Relaxed structures from a DFT study of these cases:
- an O vacancy with 2 N in place of 2 O beside it near the interface of amorphous SiO2 on amorphous InGaZnO4
- an O vacancy near the interface of amorphous SiO2 on amorphous InGaZnO4

They can include metastable forms and reference structures, such as a clean host or a free molecule. Learned potentials proposed many of the starting structures, and made any amorphous part.

A periodic cell (Ga20In20N2O147Si35Zn20, charge +3, net moment 1 μB), relaxed in r2SCAN:
244
Lattice="11 0 0 0 11 0 0 0 26.3236" pbc="T T T"
Si 9.301 10.075 0.135
O 7.612 9.952 0.205
O 4.694 10.227 0.16
O 6.71 1.866 0.377
O 1.564 7.427 0.501
O 9.748 0.534 0.552
Zn 8.814 2.137 0.597
O 4.651 3.733 0.552
Zn 0.459 5.753 0.56
Ga 6.257 0.137 0.71
O 2.158 2.47 0.714
O 2.015 10.356 0.788
In 5.419 5.77 0.886
O 9.547 5.966 0.998
O 6.636 7.453 1.153
O 10.001 9.012 1.176
Ga 0.928 8.723 1.833
Zn 3.013 3.854 1.925
In 8.625 7.54 1.862
In 1.832 0.976 2.148
O 9.052 3.183 2.207
O 1.066 4.704 2.185
O 6.028 10.8 2.489
O 4.306 5.409 2.649
Zn 4.556 9.403 2.554
O 2.731 8.457 2.8
Ga 10.696 3.605 2.866
O 10.996 7.472 3.057
O 0.711 10.23 3.14
O 6.002 2.849 3.164
O 3.458 10.94 3.267
O 0.473 2.022 3.383
O 3.137 2.549 3.419
Zn 7.843 2.473 3.481
O 8.173 8.549 3.642
Zn 3.673 6.988 3.691
Ga 5.545 4.521 3.756
Zn 0.832 5.904 3.844
Zn 7.345 10.254 3.848
In 4.981 1.213 3.936
O 7.005 5.649 3.899
Ga 2.241 9.829 4.126
O 5.152 8.24 4.233
O 8.499 0.796 4.266
O 10.365 4.532 4.502
In 10.624 0.577 4.637
In 9.979 8.177 4.733
Zn 6.847 7.425 4.828
O 2.43 6.143 4.913
Ga 2.494 2.2 5.109
O 6.07 10.828 5.242
In 8.409 4.972 5.34
O 1.733 0.535 5.41
O 4.761 4.579 5.427
O 7.317 3.18 5.564
O 2.711 8.993 5.675
O 8.58 6.99 5.832
O 10.582 9.822 5.761
O 4.202 1.869 5.855
Zn 4.933 9.267 5.926
O 0.184 6.991 6.071
O 10.124 1.85 6.304
O 1.852 3.535 6.299
Zn 10.84 3.665 6.307
Ga 3.152 4.976 6.252
In 7.965 1.281 6.356
Ga 1.898 7.509 6.469
Ga 5.657 3.542 6.7
O 6.204 7.982 6.93
O 9.426 4.809 7.299
In 1.96 10.471 7.252
O 2.977 6.354 7.441
Ga 4.494 0.964 7.517
O 6.123 1.835 7.523
Ga 10 6.66 7.479
O 4.264 10.139 7.529
O 8.165 10.549 7.483
O 6.59 4.954 7.617
Zn 10.029 9.803 7.607
O 4 3.868 7.867
Ga 7.504 8.872 7.89
O 1.547 8.605 8.102
O 2.758 1.245 8.234
Zn 10.347 1.64 8.323
Ga 2.334 3.043 8.343
Zn 5.674 6.62 8.33
O 9.19 8.132 8.277
O 8.482 2.267 8.428
Ga 7.971 4.084 8.541
O 0.276 10.961 8.516
O 0.506 3.236 8.754
O 0.319 6.188 8.789
Ga 6.807 1.507 9.293
In 2.252 7.013 9.377
O 4.341 7.634 9.435
O 5.07 0.688 9.614
O 6.885 9.166 9.622
Zn 4.752 4.15 9.747
Ga 10.769 4.702 9.654
In 4.786 9.59 9.719
O 6.534 3.334 9.826
O 8.926 4.723 10.03
Zn 0.843 9.727 10.053
O 2.988 3.073 10.21
O 6.315 6.186 10.373
O 3.48 5.577 10.553
In 3.242 1.135 10.667
O 2.78 10.159 10.652
O 7.678 0.853 10.77
In 8.372 9.86 10.894
O 1.325 8.046 11.064
O 10.355 10.54 11.087
Ga 7.929 5.88 11.209
O 0.5 4.949 11.336
Ga 4.786 6.755 11.27
Zn 2.352 4.325 11.54
In 7.647 2.818 11.642
O 9.036 7.252 11.681
O 4.725 8.547 11.955
Ga 10.608 0.895 12.329
O 5.661 2.551 12.298
O 9.486 2.392 12.386
In 0.131 6.893 12.363
O 0.997 2.098 12.623
O 7.494 4.7 12.559
O 3.54 0.991 12.746
In 2.66 9.027 12.679
Zn 10.786 3.745 12.764
O 7.568 9.532 12.795
O 4.568 5.794 13.05
Si 5.002 1.462 13.319
O 2.184 6.98 13.379
O 2.439 4.326 13.489
Zn 8.49 7.93 13.481
Ga 5.729 9.164 13.456
O 5.85 0.118 13.56
O 10.347 5.377 13.71
O 1.254 10.175 13.697
Zn 7.824 0.242 13.788
In 5.856 4.185 13.836
O 10.385 8.323 13.798
O 9.806 10.995 13.758
Si 3.136 5.774 13.902
In 2.42 2.263 14.165
O 6.614 7.687 14.263
Si 10.813 9.795 14.312
N 7.694 2.129 14.403
O 4.609 2.466 14.549
O 4.075 9.219 14.46
Si 9.8 5.522 15.223
O 8.644 6.669 15.321
O 6.427 5.213 15.456
O 3.474 5.753 15.481
Si 6.981 6.697 15.52
Si 8.831 2.464 15.59
N 9.133 4.047 15.776
O 10.478 9.902 15.914
Si 4.067 9.705 16.032
O 1.854 2.054 16.053
O 0.057 5.754 16.177
O 5.44 10.552 16.225
O 9.747 1.446 16.373
O 2.78 10.609 16.371
O 7.935 10.7 16.57
Si 9.544 10.851 16.821
O 4.423 3.771 16.946
O 6.6 7.408 16.91
Si 3.62 5.166 16.999
Si 2.425 1.015 17.14
O 4.18 8.486 17.072
Si 6.506 0.167 17.252
O 6.327 1.8 17.252
O 2.126 4.972 17.6
Si 0.61 5.532 17.679
Si 5.26 7.537 17.826
O 3.795 1.462 17.908
Si 4.976 2.564 17.858
O 4.491 6.129 17.963
O 1.298 0.807 18.268
O 0.574 7.006 18.336
O 9.937 10.678 18.356
O 10.637 4.514 18.482
O 6.395 10.641 18.764
Si 10.965 0.67 19.153
O 5.794 8.129 19.239
O 10.122 2.047 19.287
O 5.383 3.122 19.321
O 2.62 8.076 19.652
Si 10.393 3.558 19.772
Si 1.16 7.384 19.784
Si 5.867 9.62 19.908
O 3.17 4.059 20.365
O 4.344 9.937 20.355
O 0.351 0.064 20.581
Si 4.747 3.854 20.612
O 1.319 6.01 20.611
O 0.189 8.422 20.55
O 0.72 3.475 20.672
O 9.166 4.109 20.696
O 5.344 5.343 20.858
Si 3.358 8.789 20.915
Si 1.822 4.557 21.08
O 6.744 9.744 21.247
Si 0.66 9.721 21.416
O 4.104 7.618 21.762
O 2.226 9.535 21.791
O 4.985 2.971 21.944
Si 5.072 6.365 22.083
Si 8.851 3.948 22.276
O 6.525 6.941 22.448
O 7.549 3.038 22.513
O 1.99 4.641 22.675
O 6.092 0.817 22.837
O 10.874 9.811 22.8
Si 6.771 10.351 22.771
O 8.944 8.027 22.877
Si 6.117 2.414 22.95
O 10.175 3.373 23.002
O 8.588 5.385 23.056
O 8.352 10.592 23.085
Si 7.902 6.865 23.24
O 4.431 5.506 23.334
Si 9.454 9.475 23.433
Si 2.977 4.991 23.884
O 6.093 9.382 23.858
O 5.766 2.867 24.477
Si 10.589 3.374 24.568
O 2.391 6.266 24.718
O 0.753 2.285 24.812
O 3.001 3.626 24.78
O 7.616 6.908 24.853
O 9.686 9.453 25.025
O 2.998 0.856 25.149
O 2.831 9.025 25.063
O 10.915 4.869 25.171
O 9.155 3.108 25.33
Si 2.262 2.312 25.413
In 8.724 5.221 25.601
In 6.201 8.415 25.619
Si 2.764 7.51 25.684
Si 3.115 10.402 25.901
Si 5.944 3.186 26.048
O 4.323 7.246 26.168
O 6.893 4.511 26.29

A periodic cell (Ga20In20N2O147Si35Zn20, charge +4), relaxed in r2SCAN:
244
Lattice="11 0 0 0 11 0 0 0 26.3236" pbc="T T T"
O 6.881 4.514 0.001
Si 9.262 10.076 0.137
O 7.58 9.952 0.206
O 4.683 10.232 0.179
O 6.695 1.874 0.398
O 1.547 7.443 0.521
O 9.7 0.541 0.562
Zn 8.791 2.155 0.641
O 4.633 3.742 0.569
Zn 0.443 5.773 0.575
Ga 6.24 0.145 0.729
O 2.16 2.473 0.74
O 2.01 10.358 0.818
In 5.399 5.779 0.9
O 9.527 5.992 0.999
O 6.6 7.473 1.181
O 9.972 9.03 1.191
Ga 0.939 8.744 1.849
Zn 3.016 3.859 1.947
In 8.59 7.552 1.878
In 1.871 0.982 2.184
O 9.052 3.207 2.236
O 1.07 4.718 2.189
O 6.055 10.806 2.515
Zn 4.606 9.387 2.604
O 4.315 5.408 2.678
O 2.758 8.458 2.822
Ga 10.713 3.611 2.882
O 0.01 7.486 3.066
O 6.024 2.865 3.182
O 0.738 10.236 3.168
O 3.498 10.938 3.307
O 0.476 2.021 3.371
O 3.158 2.55 3.449
Zn 7.862 2.491 3.536
Zn 3.701 6.992 3.72
O 8.173 8.566 3.671
Ga 5.565 4.535 3.782
Zn 0.848 5.914 3.847
O 7.029 5.657 3.933
Zn 7.401 10.296 3.862
In 5.023 1.219 3.967
Ga 2.269 9.82 4.139
O 8.558 0.822 4.281
O 5.175 8.234 4.253
O 10.396 4.532 4.522
In 10.666 0.604 4.675
In 10 8.191 4.742
O 2.436 6.161 4.934
Zn 6.865 7.434 4.874
Ga 2.559 2.222 5.159
O 6.163 10.897 5.287
O 1.768 0.574 5.444
In 8.437 4.962 5.364
O 4.789 4.597 5.457
O 7.336 3.166 5.587
O 2.705 9.02 5.71
O 8.602 6.995 5.832
O 10.582 9.839 5.768
O 4.273 1.898 5.902
Zn 5.017 9.306 5.943
O 0.195 7.023 6.098
O 1.898 3.556 6.325
Zn 10.883 3.669 6.337
Ga 3.181 5 6.277
In 7.945 1.247 6.381
O 10.13 1.858 6.353
Ga 1.916 7.522 6.469
Ga 5.677 3.536 6.729
O 6.255 7.971 6.929
O 9.454 4.798 7.293
In 2.049 10.497 7.269
O 3.03 6.405 7.438
Ga 10.04 6.64 7.518
O 8.201 10.545 7.545
Ga 4.574 0.974 7.566
O 6.178 1.862 7.621
Zn 10.073 9.823 7.617
O 4.306 10.157 7.559
O 6.614 4.935 7.662
O 4.038 3.91 7.917
Ga 7.554 8.851 7.897
O 1.564 8.646 8.165
O 2.841 1.268 8.285
Zn 5.675 6.617 8.325
O 9.249 8.138 8.296
Zn 10.378 1.667 8.37
Ga 2.396 3.065 8.398
O 0.335 0.001 8.495
O 8.527 2.244 8.507
Ga 7.994 4.066 8.592
O 0.562 3.246 8.767
O 0.382 6.151 8.774
Ga 6.909 1.49 9.429
In 2.277 6.986 9.379
O 4.357 7.646 9.441
O 6.915 9.091 9.628
O 5.169 0.667 9.692
Ga 10.797 4.684 9.684
In 4.832 9.587 9.74
Zn 4.861 4.173 9.79
O 6.642 3.318 9.932
O 8.957 4.907 9.953
Zn 0.905 9.681 9.965
O 3.051 3.081 10.265
O 6.269 6.134 10.381
O 3.496 5.59 10.552
In 3.331 1.139 10.683
O 2.802 10.181 10.663
In 8.458 9.649 10.892
O 7.716 0.74 10.956
O 10.414 10.46 10.993
O 1.349 8.058 11.054
Ga 7.918 5.912 11.172
O 0.569 5.029 11.325
Ga 4.77 6.789 11.27
O 9.812 2.556 11.486
Zn 2.4 4.352 11.559
O 8.968 7.36 11.627
In 7.793 2.81 11.802
O 4.726 8.577 11.962
Ga 10.613 0.977 12.075
O 5.721 2.607 12.336
In 0.13 6.924 12.345
O 7.542 4.761 12.57
Zn 10.818 3.757 12.686
In 2.645 9.069 12.669
O 3.583 1.033 12.777
O 0.918 2.107 12.8
O 7.532 9.492 12.799
O 4.53 5.86 13.055
Si 5.033 1.535 13.355
O 2.15 7.027 13.398
O 9.763 0.073 13.524
Zn 7.831 0.249 13.506
O 2.434 4.359 13.503
Zn 8.446 7.886 13.519
Ga 5.7 9.178 13.487
O 5.915 0.186 13.581
O 10.308 5.382 13.639
O 1.212 10.223 13.648
O 10.332 8.384 13.685
In 5.825 4.283 13.785
Si 3.101 5.818 13.922
N 8.03 2.108 14.049
In 2.433 2.303 14.222
Si 10.746 9.863 14.188
O 6.555 7.703 14.293
O 4.046 9.306 14.444
O 4.623 2.536 14.569
Si 9.72 5.462 15.152
O 8.6 6.663 15.258
Si 8.949 2.414 15.373
O 6.351 5.234 15.456
O 3.436 5.792 15.496
Si 6.939 6.701 15.538
N 8.993 4.007 15.604
O 10.336 9.941 15.761
Si 4.034 9.749 16.041
O 1.841 2.086 16.096
O 10.939 5.67 16.165
O 5.394 10.605 16.224
O 9.759 1.438 16.299
O 2.735 10.627 16.393
O 7.882 10.752 16.583
Si 9.489 10.868 16.773
O 6.588 7.395 16.939
O 4.358 3.791 16.974
Si 3.562 5.186 17.015
O 4.173 8.496 17.035
Si 2.399 1.035 17.177
Si 6.46 0.219 17.26
O 6.274 1.84 17.27
O 2.057 4.986 17.581
Si 0.525 5.5 17.669
Si 5.227 7.547 17.828
O 3.766 1.472 17.942
Si 4.934 2.59 17.881
O 4.432 6.155 17.974
O 1.274 0.833 18.303
O 0.484 6.979 18.319
O 9.947 10.656 18.281
O 10.578 4.477 18.487
O 6.338 10.664 18.765
Si 10.917 0.656 19.138
O 5.747 8.147 19.239
O 10.055 2.018 19.291
O 5.342 3.141 19.345
O 2.546 8.055 19.633
Si 10.339 3.527 19.781
Si 1.085 7.358 19.764
Si 5.799 9.642 19.899
O 4.267 9.936 20.328
O 3.123 4.06 20.393
O 0.118 8.392 20.542
O 0.267 0.03 20.565
Si 4.702 3.863 20.632
O 1.25 5.987 20.596
O 0.671 3.448 20.68
O 9.125 4.093 20.718
O 5.3 5.353 20.865
Si 3.29 8.779 20.887
Si 1.761 4.544 21.09
O 6.663 9.766 21.253
Si 0.592 9.694 21.399
O 4.053 7.627 21.746
O 2.158 9.517 21.77
O 4.948 2.987 21.97
Si 5.017 6.378 22.082
Si 8.811 3.939 22.295
O 7.519 3.019 22.539
O 6.47 6.949 22.465
O 1.923 4.648 22.69
O 10.819 9.796 22.792
Si 6.71 10.359 22.776
O 6.037 0.823 22.875
O 8.895 8.014 22.893
Si 6.076 2.421 22.971
O 10.136 3.372 23.03
O 8.534 5.374 23.085
O 8.295 10.578 23.092
O 4.372 5.523 23.334
Si 7.845 6.859 23.253
Si 9.406 9.464 23.434
Si 2.927 4.998 23.888
O 6.044 9.38 23.865
O 5.742 2.884 24.5
Si 10.57 3.373 24.587
O 2.344 6.267 24.74
O 0.734 2.292 24.845
O 2.972 3.636 24.792
O 7.564 6.91 24.869
O 9.651 9.463 25.027
O 2.815 9.032 25.081
O 2.981 0.86 25.173
O 10.882 4.878 25.186
Si 2.249 2.319 25.436
O 9.149 3.118 25.379
In 8.694 5.237 25.604
In 6.156 8.421 25.633
Si 2.74 7.514 25.694
Si 3.103 10.406 25.921
Si 5.928 3.193 26.069
O 4.299 7.24 26.171

A periodic cell (Ga20In20N2O147Si35Zn20, charge +4), relaxed in r2SCAN:
244
Lattice="11 0 0 0 11 0 0 0 26.3236" pbc="T T T"
Si 9.274 10.068 0.116
O 7.589 9.945 0.188
O 4.668 10.216 0.237
O 6.705 1.865 0.385
O 1.56 7.426 0.512
O 9.705 0.531 0.554
O 4.647 3.731 0.578
Zn 0.464 5.757 0.562
Ga 6.25 0.138 0.722
Zn 8.791 2.142 0.654
O 2.168 2.472 0.745
O 1.982 10.349 0.811
In 5.422 5.763 0.898
O 9.549 5.961 1.001
O 6.65 7.438 1.171
O 9.988 9.018 1.162
Ga 0.937 8.745 1.828
In 8.637 7.533 1.891
Zn 3.019 3.862 1.956
In 1.845 0.987 2.176
O 9.034 3.209 2.238
O 1.075 4.723 2.194
Zn 4.587 9.42 2.547
O 6.062 10.831 2.51
O 4.318 5.42 2.669
O 2.735 8.467 2.803
Ga 10.698 3.631 2.871
O 10.987 7.489 3.048
O 6.022 2.877 3.18
O 0.72 10.239 3.167
O 0.445 2.028 3.341
O 3.486 10.96 3.27
O 3.152 2.568 3.467
Zn 7.857 2.495 3.553
Zn 3.708 7.014 3.694
O 8.191 8.579 3.662
Ga 5.571 4.551 3.773
Zn 0.844 5.933 3.85
O 7.031 5.678 3.929
Zn 7.386 10.297 3.855
In 5.004 1.239 3.962
Ga 2.269 9.835 4.111
O 5.166 8.278 4.203
O 8.548 0.82 4.295
O 10.379 4.557 4.507
In 10.665 0.616 4.667
In 10.016 8.223 4.739
Zn 6.863 7.463 4.84
O 2.447 6.186 4.926
Ga 2.569 2.249 5.185
O 6.136 10.902 5.254
O 1.768 0.601 5.423
O 4.793 4.61 5.442
In 8.419 4.985 5.374
O 7.341 3.172 5.578
O 2.74 9.055 5.68
O 8.634 7.014 5.842
O 10.611 9.858 5.784
O 4.278 1.923 5.931
Zn 4.984 9.349 5.907
O 0.238 7.046 6.073
O 10.144 1.882 6.334
O 1.886 3.599 6.318
Zn 10.881 3.697 6.298
Ga 3.185 5.013 6.259
In 7.957 1.262 6.392
Ga 1.962 7.554 6.45
Ga 5.657 3.523 6.713
O 6.218 7.991 6.856
In 2.027 10.525 7.246
O 9.464 4.814 7.294
O 3.198 6.48 7.391
Ga 10.035 6.675 7.462
O 4.294 10.177 7.546
O 8.164 10.517 7.499
O 6.178 1.856 7.605
O 6.58 4.946 7.639
Zn 10.033 9.838 7.62
Ga 4.541 0.999 7.65
O 4.031 3.96 7.906
Ga 7.513 8.821 7.887
Zn 5.384 6.616 8.065
O 1.596 8.65 8.115
O 2.78 1.295 8.272
Zn 10.409 1.697 8.335
O 9.229 8.14 8.294
Ga 2.423 3.098 8.441
O 0.315 -0.001 8.489
O 8.543 2.254 8.483
Ga 7.972 4.076 8.571
O 0.418 6.178 8.705
O 0.584 3.26 8.82
Ga 6.864 1.474 9.395
In 2.292 7.038 9.357
O 4.388 7.659 9.454
Ga 10.787 4.745 9.625
O 6.886 9.104 9.613
O 5.091 0.718 9.675
In 4.806 9.629 9.75
Zn 4.904 4.229 9.826
O 6.664 3.3 9.909
O 8.948 4.879 9.954
Zn 0.909 9.717 9.957
O 3.168 3.127 10.259
O 6.187 5.97 10.495
O 3.383 5.661 10.575
O 2.809 10.17 10.646
In 3.142 1.174 10.822
O 7.728 0.741 10.882
In 8.434 9.643 10.873
O 1.361 8.106 11.024
O 10.387 10.429 10.991
Ga 7.889 5.879 11.183
O 0.467 5.058 11.319
Ga 4.737 6.778 11.287
Zn 2.287 4.336 11.495
O 8.929 7.353 11.61
In 7.761 2.742 11.746
O 9.813 2.511 11.867
Ga 10.745 0.919 12.048
O 4.766 8.57 11.982
O 1.382 1.767 12.171
O 5.739 2.542 12.324
In 0.153 7.036 12.303
O 7.666 4.679 12.592
Zn 10.454 4.031 12.689
In 2.71 9.082 12.684
O 3.752 0.792 12.822
O 7.577 9.53 12.808
O 4.511 5.761 13.054
Si 5.11 1.483 13.397
O 2.177 7.004 13.354
O 2.332 4.305 13.45
Zn 8.471 7.889 13.512
Ga 5.762 9.168 13.508
O 9.897 0.171 13.592
Zn 7.933 0.262 13.576
O 10.34 5.64 13.657
O 10.32 8.454 13.679
O 1.284 10.186 13.72
O 6.04 0.196 13.774
In 5.869 4.233 13.778
Si 3.062 5.741 13.886
In 2.429 2.193 14.009
N 7.819 2.143 14.204
Si 10.793 9.898 14.234
O 6.621 7.662 14.269
O 4.577 2.541 14.511
O 4.106 9.256 14.458
Si 9.771 5.514 15.165
N 9.319 3.892 15.273
O 6.389 5.194 15.448
O 8.609 6.632 15.384
Si 8.853 2.378 15.474
O 3.374 5.721 15.47
Si 6.944 6.671 15.549
O 10.339 9.958 15.802
O 1.799 1.989 15.876
Si 4.008 9.69 16.052
O 10.965 5.646 16.205
O 5.357 10.534 16.306
O 9.619 1.416 16.442
O 2.695 10.563 16.352
O 7.849 10.637 16.648
Si 9.45 10.81 16.842
O 4.386 3.764 16.928
O 6.521 7.389 16.916
Si 2.345 1.012 17.038
Si 3.547 5.132 16.987
O 4.086 8.434 17.046
Si 6.435 0.155 17.309
O 6.256 1.781 17.274
O 2.061 4.896 17.599
Si 0.542 5.435 17.705
O 3.693 1.467 17.831
Si 4.898 2.545 17.842
Si 5.171 7.51 17.825
O 4.405 6.102 17.958
O 1.189 0.884 18.144
O 9.935 10.594 18.343
O 0.496 6.914 18.35
O 10.579 4.408 18.502
O 6.306 10.653 18.83
Si 10.942 0.627 19.118
O 5.702 8.118 19.229
O 5.274 3.077 19.323
O 10.052 1.96 19.354
O 2.539 7.995 19.671
Si 10.343 3.476 19.812
Si 1.069 7.318 19.798
Si 5.765 9.597 19.929
O 3.115 4.081 20.408
O 4.236 9.888 20.373
O 0.45 0.001 20.496
O 0.102 8.379 20.54
Si 4.689 3.828 20.621
O 0.678 3.411 20.707
O 9.123 4.054 20.731
O 1.199 5.96 20.656
O 5.337 5.299 20.859
Si 3.283 8.71 20.93
Si 1.75 4.523 21.122
O 6.635 9.695 21.28
Si 0.614 9.673 21.389
O 4.072 7.558 21.758
O 2.147 9.409 21.839
O 4.934 2.947 21.954
Si 5.05 6.319 22.081
Si 8.807 3.904 22.309
O 6.495 6.909 22.463
O 7.504 2.999 22.555
O 1.929 4.613 22.719
O 10.773 9.863 22.73
Si 6.672 10.321 22.791
O 6.01 0.791 22.858
O 8.915 8.002 22.877
Si 6.058 2.389 22.965
O 10.131 3.327 23.04
O 8.559 5.35 23.088
O 8.252 10.553 23.112
Si 7.876 6.838 23.245
O 4.402 5.465 23.332
Si 9.396 9.466 23.414
Si 2.952 4.971 23.898
O 5.995 9.361 23.889
O 5.716 2.843 24.495
Si 10.585 3.351 24.591
O 2.384 6.252 24.739
O 0.752 2.272 24.846
O 2.993 3.616 24.808
O 7.603 6.904 24.861
O 9.673 9.465 25.003
O 2.831 9.019 25.09
O 2.998 0.845 25.189
O 10.903 4.861 25.174
Si 2.263 2.303 25.445
O 9.171 3.106 25.398
In 8.711 5.221 25.604
In 6.191 8.391 25.639
Si 2.764 7.499 25.698
Si 3.102 10.391 25.937
Si 5.927 3.177 26.055
O 4.321 7.233 26.186
O 6.881 4.502 26.281

A periodic cell (Ga20In20N2O147Si35Zn20, charge +2, net moment 2 μB), relaxed in r2SCAN:
244
Lattice="11 0 0 0 11 0 0 0 26.3236" pbc="T T T"
Si 9.326 10.104 0.092
O 4.725 10.293 0.14
O 7.633 9.983 0.194
O 9.776 0.574 0.43
O 6.722 1.907 0.404
Zn 0.483 5.812 0.536
O 1.582 7.489 0.514
Zn 8.841 2.162 0.589
O 4.644 3.767 0.575
Ga 6.282 0.172 0.727
O 2.167 2.522 0.737
O 2.057 10.418 0.83
In 5.426 5.808 0.916
O 9.585 6.048 0.997
O 6.675 7.473 1.161
O 10.035 9.072 1.159
Ga 0.944 8.792 1.848
In 8.67 7.602 1.891
Zn 3.029 3.908 1.966
O 9.081 3.292 2.139
In 1.905 1.042 2.199
O 1.109 4.786 2.168
O 6.07 10.851 2.506
O 4.324 5.459 2.679
Zn 4.638 9.441 2.657
Ga 10.723 3.677 2.816
O 2.751 8.507 2.809
O 10.996 7.562 3.084
O 6.019 2.912 3.176
O 0.74 10.291 3.185
O 0.485 2.091 3.326
O 3.518 10.997 3.331
Zn 7.879 2.575 3.418
O 3.162 2.603 3.475
O 8.189 8.615 3.646
Zn 3.706 7.05 3.727
Ga 5.587 4.587 3.778
Zn 0.856 5.988 3.825
Zn 7.462 10.372 3.82
O 7.043 5.715 3.887
In 5.046 1.276 4.013
Ga 2.286 9.861 4.12
O 8.581 0.937 4.2
O 5.156 8.304 4.262
O 10.403 4.622 4.448
In 10.668 0.681 4.633
Zn 6.875 7.505 4.822
In 9.99 8.274 4.774
O 2.433 6.213 4.938
Ga 2.548 2.268 5.189
In 8.454 5.03 5.32
O 6.245 10.983 5.28
O 1.726 0.634 5.468
O 4.809 4.66 5.451
O 7.345 3.262 5.573
O 2.644 9.1 5.703
O 8.617 7.035 5.848
O 10.226 10.009 5.796
O 4.24 1.929 5.939
Zn 5.096 9.432 5.937
O 0.219 7.128 6.109
Zn 10.889 3.77 6.235
In 7.972 1.296 6.29
O 10.175 1.959 6.279
O 1.885 3.637 6.323
Ga 3.183 5.042 6.255
Ga 1.946 7.594 6.483
Ga 5.705 3.587 6.713
O 6.227 8.076 6.965
O 9.485 4.852 7.262
In 2.05 10.574 7.296
O 3.181 6.504 7.407
O 6.199 1.921 7.538
Ga 9.985 6.732 7.468
O 4.251 10.221 7.543
Ga 4.576 1.041 7.66
O 6.552 4.969 7.748
Zn 9.949 9.997 7.696
O 7.956 10.738 7.821
O 4.055 4.021 7.901
Zn 5.304 6.643 7.999
Ga 7.484 8.892 8.04
O 1.593 8.694 8.136
Zn 10.51 1.824 8.271
O 9.223 8.255 8.265
O 2.814 1.382 8.354
O 8.628 2.289 8.387
O 0.323 0.071 8.52
Ga 2.476 3.206 8.503
Ga 7.999 4.055 8.566
O 0.346 6.265 8.769
O 0.654 3.363 8.938
Ga 7.098 1.262 9.18
In 2.221 7.124 9.392
O 4.39 7.598 9.502
O 5.195 0.694 9.593
Ga 10.746 4.828 9.699
In 4.831 9.603 9.695
Zn 5.098 4.087 9.792
O 6.88 8.995 9.785
O 6.789 3.131 9.886
O 8.893 5.041 9.871
Zn 0.908 9.841 10.041
O 3.326 3.251 10.299
O 2.903 10.195 10.608
In 3.271 1.225 10.691
O 6.032 5.714 10.716
O 7.763 0.59 10.785
O 3.021 5.83 10.796
O 1.365 8.235 11.111
In 8.415 9.617 11.119
Ga 7.822 5.877 11.18
O 10.415 10.549 11.165
Ga 4.586 6.699 11.296
O 9.794 2.655 11.504
Zn 2.118 4.253 11.542
O 0.272 5.125 11.472
O 8.789 7.416 11.599
In 7.737 2.479 11.71
Ga 10.823 1.201 11.804
O 1.469 2.002 11.97
O 4.797 8.45 12.065
O 5.762 2.457 12.396
In 0.253 7.113 12.396
Zn 9.952 4.245 12.627
O 7.819 4.557 12.55
O 3.647 0.809 12.729
In 2.807 9.113 12.654
O 4.447 5.763 13.13
O 7.586 9.471 13.134
Si 5.002 1.388 13.404
O 10.332 8.867 13.448
O 2.27 4.326 13.527
O 2.137 7.036 13.498
In 5.795 4.212 13.623
Zn 8.644 7.792 13.59
Ga 5.815 8.877 13.609
O 5.777 0.057 13.811
O 10.524 0.82 13.813
O 9.99 6.151 13.784
O 1.533 10.244 13.81
N 8.218 1.799 13.917
In 2.37 2.203 13.941
Si 3.008 5.738 13.973
Si -0.001 10.135 14.191
Zn 7.593 0.028 14.278
O 6.889 7.372 14.401
O 4.486 2.49 14.484
N 10.047 3.644 14.552
O 4.191 8.99 14.573
Si 9.703 1.992 14.762
Si 9.891 5.299 15.163
O 6.24 4.94 15.413
O 3.332 5.707 15.565
Si 7.011 6.301 15.665
O 10.371 10.059 15.703
O 1.775 1.796 15.809
O 8.585 5.877 15.888
O 0.169 5.439 16.102
Si 4.079 9.537 16.116
O 9.752 1.511 16.289
O 5.415 10.419 16.346
O 2.76 10.409 16.408
O 7.884 10.761 16.449
Si 9.504 10.955 16.735
Si 2.349 0.879 17.006
O 4.351 3.682 16.953
Si 3.549 5.064 17.047
O 6.553 7.1 16.982
O 4.195 8.339 17.171
Si 6.476 0.123 17.301
O 6.208 1.715 17.322
O 2.089 4.802 17.713
Si 0.581 5.369 17.669
O 3.654 1.388 17.834
Si 4.853 2.471 17.872
Si 5.249 7.356 17.906
O 1.176 0.755 18.108
O 4.409 5.991 18.062
O 0.518 6.885 18.237
O 9.842 10.659 18.258
O 10.548 4.424 18.473
O 6.51 10.511 18.781
Si 10.905 0.614 19.074
O 10.072 1.977 19.295
O 5.837 8.002 19.278
O 5.223 2.998 19.355
O 2.551 7.992 19.554
Si 1.088 7.306 19.688
Si 10.329 3.489 19.782
Si 5.874 9.517 19.903
O 4.316 9.837 20.227
O 0.121 8.364 20.435
O 3.112 4.045 20.47
O 0.335 10.979 20.472
O 1.226 5.963 20.563
O 0.663 3.435 20.678
Si 4.686 3.788 20.653
O 9.102 4.036 20.698
O 5.349 5.26 20.848
Si 3.312 8.707 20.802
Si 1.735 4.541 21.116
Si 0.613 9.641 21.324
O 6.674 9.703 21.276
O 4.063 7.546 21.654
O 2.182 9.452 21.683
O 4.951 2.921 21.986
Si 5.039 6.316 22.039
Si 8.811 3.92 22.29
O 6.472 6.918 22.435
O 7.524 2.992 22.546
O 1.87 4.701 22.71
O 10.834 9.747 22.709
O 8.893 8.001 22.846
Si 6.744 10.325 22.791
O 6.064 0.787 22.89
Si 6.09 2.387 22.998
O 10.159 3.385 23.003
O 8.537 5.371 23.014
O 8.333 10.568 23.057
Si 7.852 6.84 23.227
O 4.362 5.488 23.284
Si 9.429 9.44 23.399
Si 2.913 5.032 23.887
O 6.088 9.34 23.867
O 5.742 2.867 24.513
Si 10.572 3.422 24.574
O 2.392 6.333 24.72
O 0.734 2.332 24.838
O 2.967 3.675 24.786
O 7.59 6.895 24.839
O 9.682 9.427 24.987
O 2.845 9.084 25.085
O 2.986 0.907 25.163
O 10.913 4.916 25.163
O 9.13 3.169 25.319
Si 2.243 2.359 25.44
In 8.721 5.257 25.656
Si 2.78 7.566 25.701
In 6.221 8.435 25.654
Si 3.139 10.461 25.926
Si 5.937 3.215 26.08
O 4.335 7.279 26.178
O 6.877 4.547 26.301
